Computed values

| crystal | space group | system | theory | remark | result | measured |
|---|---|---|---|---|---|---|
| SrMgIn2Al | I-4m2 | neutral Al vacancy, 25-atom cell, from the pure elements | DFT-r2SCAN | - | ΔEf 1.4 eV | - |
| Ba4OBr6 | P63mc | Y substituting for Ba (10-fold site), 1 in 16 | DFT-HSE06 | - | calculated largest gap near EF 4.458 eV; calculated gap between the highest occupied and lowest unoccupied levels 0.744 eV; M_tot per cell 1 μ_B | - |
| Ti₃InN | R-3m, rhombohedral | - | DFT-PBEsol | - | cell parameter a 5.871 angstrom; cell parameter along the c axis 7.186 angstrom; ρ 6.326 g/cm3; average nearest-neighbor distance ⟨dNN⟩ 2.247 angstrom; average distance from In to its 12 nearest neighbors 2.935 angstrom | Ti3InN (cubic, Pm-3m): density 6.15 g/cm³ (X-ray density) |
| CrIr | Pmma | (100) surface, 6.3 Å film | DFT-PBEsol | - | net spin moment 0.2 μB per atom | - |
| W₄ReS₉Te | Cm, monoclinic | - | HSE06+D3(BJ) | - | largest atomic spin magnetic moment 0.712 μ_B | - |
| CsNaHgTe2 | I-4m2 | - | GW (G0W0 from r²SCAN) | - | calculated Eg^dir 1.361 eV | - |
| HfI₄ | P2/c, monoclinic | zirconium atom occupying a hafnium lattice site, 12.5% Zr | optB88-vdW | - | calculated largest gap near EF 1.982 eV; calculated gap between the highest occupied and lowest unoccupied levels 1.982 eV | - |
| Sr₂Au | Pnnm, orthorhombic | - | r²SCAN+SOC | - | near-Fermi-level density of states (DOS, window half-width ≈ 0.4 eV) 0.665 states/eV per atom | - |
| In₃AlP₂SbAs | Cm, monoclinic | - | DFT-PBEsol | - | K0 60 GPa | - |
| In₄Al₂N₃P₃ | Cm, monoclinic | sulfur atom occupying a phosphorus lattice site (next to 2 Al and 2 In), 1 in 9 | DFT-r2SCAN | - | substitution energy E_sub -1.4 eV | - |
| LaFeSi₃ | I4mm, tetragonal | neutral iron self-interstitial, 25-atom cell | SCAN | doubtful: the average over energy may be far from the value at the Fermi level itself, and can even change the other way | near-Fermi-level density of states (DOS, window half-width ≈ 0.4 eV) 0.459 states/eV per atom | - |
| ZrTiMo₂C₄ | C2/m, monoclinic | - | DFT (LDA) | doubtful: it includes the strain energy of another functional's geometry | formation energy from the elements -0.5 eV per atom | - |
| SrCa₄Ag₂ | P2₁/m, monoclinic | - | DFT-PBEsol | - | min. optical phonon freq. at Γ (imag. as negative) 33.81 1/cm | - |
| Cs₅CuSb₂(11-20) surface | R-3m, rhombohedral | 15.9 Å film | DFT-HSE06 | - | E_surf 0.2 J/m^2 | - |
| ScBiS₃(100) surface | P2₁/m, monoclinic | 18.3 Å film | DFT-PBEsol | - | E_surf 0.6 J/m^2 | - |
| Ca₃Zn₂Si₄(010) surface | C2/m, monoclinic | 8.2 Å film | HSE12s | - | calculated electronic band gap 0.0 eV | - |
| HfMn₄As₂ | P4₂/mnm, tetragonal | - | DFT-PBEsol | - | mean atomic volume 13 A^3/atom | - |
| NbW₂Mo(010) surface | Immm, orthorhombic | 4.5 Å film | DFT-HSE06 | - | vacuum work function 4.5 eV | - |
| TiMo₃S₂Se₆ | P3m1, trigonal | bismuth atom occupying a molybdenum lattice site (site 2 of 3), 1 in 12 | GFN1-xTB (tight binding) | doubtful: it relaxed to a cell whose proportions differ from the given one's by over 8% | near-Fermi-level density of states (DOS, window half-width ≈ 0.4 eV) 0.410 states/eV per atom | - |
| Ru₂Rh₃Pt₄(100) surface | C2/m, monoclinic | 16.4 Å film | DFT-PBEsol | - | E_surf 3.1 J/m^2 | - |
| andalusite (Al₂SiO₅) | - | copper atom occupying a silicon lattice site, 1 in 4 | DFT-r2SCAN | - | calculated largest gap near EF 4.080 eV; calculated gap between the highest occupied and lowest unoccupied levels 0.746 eV | undoped Al2SiO5 (andalusite, Pnnm): band gap 9.2 eV (300 K, normal-incidence specular reflectance) |
| KCuCl₂ | - | thin film exposing the (11-20) face, about 10 Å thick (on the ordered crystal's own axes), with Rb for the outermost K | DFT-r2SCAN | - | electron affinity (EA) 1.8 eV | - |
| MgIn₂Po₄ | I-4, tetragonal | cadmium atom occupying a magnesium lattice site, 1 in 5 | DFT-PBEsol | - | calculated gap between the highest occupied and lowest unoccupied levels 0.110 eV | - |
| CoNi₃B₄ | Cm, monoclinic | - | RPA@r²SCAN | - | formation energy from the elements -0.2 eV per atom | - |
| YIn₃N₄ | Pm-3m, cubic | neutral vacant yttrium site, 32-atom cell, from the pure elements | LAK | doubtful: it includes the strain energy of another functional's geometry | ΔEf 9.7 eV | - |
| La₄BiAsSe₂ | P2/m, monoclinic | lead atom occupying a bismuth lattice site, 25% Pb | HISS | - | near-Fermi-level density of states (DOS, window half-width ≈ 0.4 eV) 0.324 states/eV per atom | - |
| Ta₃WMo | C2/m, monoclinic | - | DFT-HSE06 | - | calculated electronic band gap 0.0 eV | - |
| Ti₂RhSi₂ | P4/mbm, tetragonal | neutral silicon on the rhodium site, 30-atom cell | SCAN | - | near-Fermi-level density of states (DOS, window half-width ≈ 0.4 eV) 0.601 states/eV per atom | - |
| Pt₄CuSn(100) surface | C2/m, monoclinic | 6.6 Å film | DFT-PBEsol | - | E_surf 1.6 J/m^2 | - |
| wurtzite-derived BeSiN₂(100) surface | - | 7.5 Å film | DFT-PBEsol | - | E_surf 2.5 J/m^2 | - |
| Ba₄AgZn | P4/mmm, tetragonal | cadmium atom occupying a zinc lattice site, 1 in 4 | DFT-HSE06 | - | substitution energy E_sub -0.3 eV | - |
| AgCu₃Zn₄ | P4/mmm, tetragonal | cadmium atom occupying a copper lattice site (site 3 of 3), 1 in 12 | DFT-HSE06 | - | near-Fermi-level density of states (DOS, window half-width ≈ 0.4 eV) 0.211 states/eV per atom | - |